First-principles data

## rhombohedral HNaSe (space group #160)
r2SCAN results
ΔHf: -0.71 eV/atom
experiment: HNaSe (II, R-3m): formation enthalpy = -116.3 kJ/mol

## triclinic C10H12N6O4S2 (space group #2)
r²SCAN+rVV10 results
ΔHf: -0.26 eV/atom

## trigonal Cl6InPu2 (space group #162)
r²SCAN+U results
ΔHf: -2.07 eV/atom

## orthorhombic OPTi3 (space group #63)
r2SCAN results
ΔHf: -1.83 eV/atom

## trigonal Mg6Pd2Pt (space group #164)
r2SCAN results
ΔHf: -0.54 eV/atom

## monoclinic C12H24Br2CaN6O7 (space group #5)
r²SCAN+rVV10 results
ΔHf: -0.59 eV/atom

## Rb3LaAc2Te6 (space group C2/m)
r²SCAN+rVV10 results
ΔHf: -1.75 eV/atom

## Ta4CTe8 (space group Pbam)
r²SCAN+rVV10 results
ΔHf: -0.45 eV/atom

## monoclinic Ir2MgSc8 (space group #12)
r2SCAN results
ΔHf: -0.44 eV/atom

## tetragonal potassium hexafluoroantimonate(V) (space group #132)
r2SCAN results
ΔHf: -2.77 eV/atom

## tetragonal americium(III) oxybromide (space group #129)
r2SCAN results
ΔHf: -2.76 eV/atom
experiment: formation enthalpy = -887 kJ/mol (298 K)

## tetragonal AgLaSn2 (space group #129)
r2SCAN results
ΔHf: -0.50 eV/atom

## hexagonal Ca2Cu3Ga (space group #194)
r2SCAN results
ΔHf: -0.23 eV/atom

## tetragonal BaP4Pd8 (space group #87)
r2SCAN results
ΔHf: -0.68 eV/atom

## tetragonal Ni2PtSc5 (space group #140)
r2SCAN results
ΔHf: -0.61 eV/atom

## SrNiPdBi2 (space group P21/m)
r2SCAN results
ΔHf: -0.49 eV/atom